DFT results

Crystal & Space group & Case & Functional & Remark & E$_{surf}$ [J/m²] & expt. \\
\hline
tetragonal NiFe(110) surface & P4mm & 5.3 Å thick layer & EAM (force field) & - & 1.69 & - \\
orthorhombic molybdenum digermanide(100) surface & - & 9.5 Å thick layer & DFT-r2SCAN & doubtful: it includes the strain energy of another functional's geometry & 1.92 & - \\
chalcopyrite lithium indium telluride(110) surface & - & 9.2 Å thick layer & DFT (LDA) & doubtful: it includes the strain energy of another functional's geometry & 0.39 & - \\
Te5Se & C2 & (100) surface, 5.8 Å film & DFT (LDA) & doubtful: it includes the strain energy of another functional's geometry & 0.50 & - \\
monoclinic Ba$_{2}$LaTaO$_{6}$(010) surface & C2/m & 9.1 Å thick layer & DFT-PBEsol & - & 1.19 & - \\
CdHg4Te5 & I-4m2 & (100) surface, 4.7 Å film & DFT-PBE & - & 0.10 & - \\
hcp Al & P63/mmc & (11-20) surface, 8.5 Å film & DFT-PBE & - & 0.92 & Al (fcc, Fm-3m): mean surface energy 1.1 J/m² \\
fcc nickel(111) surface & - & 6.1 Å thick layer & DFT-PBE & - & 1.91 & Ni (Fm-3m): mean surface energy 1.81 J/m² (solid at melting point) \\
orthorhombic Pb$_{3}$GeSn$_{2}$(010) surface & Imm2 & 13.9 Å thick layer & PBE+D3(BJ) & doubtful: it includes the strain energy of another functional's geometry & 0.57 & - \\
hexagonal PdNiSi(10-10) surface & P-62m & 5.3 Å thick layer & CHGNet 0.3.0 (machine-learned potential) & - & 1.09 & - \\
Ag2Ni3Sn2 & Cm & (010) surface, 4.0 Å film & DFT (LDA) & doubtful: it includes the strain energy of another functional's geometry & 1.32 & - \\
rhombohedral NbSiC$_{2}$(11-20) surface & R3m & 4.8 Å thick layer & DFT-PBEsol & - & 1.99 & - \\
TiMoSi4 & P2/c & (001) surface, 8.9 Å film & DFT-PBEsol & - & 2.08 & - \\
trigonal Cd$_{2}$PI(11-20) surface & P3m1 & 4.3 Å thick layer & PET-MAD-S 1.6 (machine-learned potential) & - & 0.23 & - \\
AlBN2 & Cm & (010) surface, 8.2 Å film & DFT-PBEsol & doubtful: it includes the strain energy of another functional's geometry & 1.48 & - \\
monoclinic TiGeSi(001) surface & C2/c & 10.8 Å thick layer & DFT-PBEsol & - & 1.91 & - \\